{"formula": "monoclinic NiWO4", "case": "(010) surface plane, slab: large", "xc": "the study of adsorption in HSE06+D4 (starting from r2SCAN's structures)", "OH adsorption energy (HSE06+D4) [eV]": 1.98}
{"formula": "Ba1 Ni3 O7", "sg": "R-3, rhombohedral", "case": "(0001) surface plane, slab: large", "xc": "the study of adsorption in HSE06+D4 (starting from r2SCAN's structures)", "OH adsorption energy (HSE06+D4) [eV]": 2.59}
{"formula": "In1 Ir1 Mg1 O8 Te1 Zn1", "sg": "P21, monoclinic", "case": "(100) surface plane, slab: large", "xc": "the study of adsorption in HSE06+D4 (starting from r2SCAN's structures)", "OH adsorption energy (HSE06+D4) [eV]": 1.29}
{"formula": "M'-type TmTaO4", "case": "(010) surface plane", "xc": "the study of adsorption in HSE06+D4 (starting from r2SCAN's structures)", "OH adsorption energy (HSE06+D4) [eV]": 2.12}
{"formula": "MgZnSnIrSbO8", "sg": "P21", "case": "(100) surface, slab: large", "xc": "the study of adsorption in HSE06+D4 (starting from r2SCAN's structures)", "OH adsorption energy (HSE06+D4) [eV]": 1.34}
{"formula": "Bi4 O18 Pb1 Si5", "sg": "Pm, monoclinic", "case": "(010) surface plane, slab: large", "xc": "the study of adsorption in HSE06+D4 (starting from r2SCAN's structures)", "OH adsorption energy (HSE06+D4) [eV]": 2.32}
{"formula": "Hf1 Hg1 O3", "sg": "P-1, triclinic", "case": "(10-1) surface plane", "xc": "the study of adsorption in HSE06+D4 (starting from r2SCAN's structures)", "OH adsorption energy (HSE06+D4) [eV]": 1.75}
{"formula": "Al1 Ga1 O3", "sg": "Pna21, orthorhombic", "case": "(010) surface plane", "xc": "the study of adsorption in HSE06+D4 (starting from r2SCAN's structures)", "OH adsorption energy (HSE06+D4) [eV]": 0.22}
{"formula": "O4 Tl3 V1", "sg": "P63, hexagonal", "case": "(10-10) surface plane, slab: large", "xc": "the study of adsorption in HSE06+D4 (starting from r2SCAN's structures)", "OH adsorption energy (HSE06+D4) [eV]": 1.76}
{"formula": "NaInGe2O6 pyroxene", "case": "(110) surface plane, slab: large", "xc": "the study of adsorption in HSE06+D4 (starting from r2SCAN's structures)", "OH adsorption energy (HSE06+D4) [eV]": 1.93}
{"formula": "NiHfW3O12", "sg": "P213", "case": "(100) surface", "xc": "the study of adsorption in HSE06+D4 (starting from r2SCAN's structures)", "OH adsorption energy (HSE06+D4) [eV]": 1.24}
{"formula": "Ag2 O3", "sg": "Fdd2, orthorhombic", "case": "(110) surface plane", "xc": "the study of adsorption in HSE06+D4 (starting from r2SCAN's structures)", "OH adsorption energy (HSE06+D4) [eV]": -0.02}